DFT results

[CHGNet 0.3.0+D3(BJ) (machine-learned potential)] ZrMoO5 (#6), biaxial ε∥ = -0.5%, (010) plane: atomic volume = 13.8 Å³/atom